- Mo(110) with half a monolayer of O adsorbed at three-fold hollows in a (2×1) pattern, surface Mo atom (bonded to O and 10 Mo, and to C of the adsorbate; 1.1 Å below the adsorbate-free surface's top heavy atom; one of 2 alike) beside reacted AlMe2(OiPr) (split into C4H10AlO (on Mo and O) and CH3 (on Mo)), adsorbed at an areal density of 0.89/nm²: RPBE ΔSCF on r²SCAN+rVV10 geometries (remark: its lab check passed, but had no case like this; other products may be lower) Mo 3d5/2 binding energy (referenced to the Fermi level, calibrated to one measured line) 227.95 eV, Mo 3d5/2 CLS relative to the substrate component 0.06 eV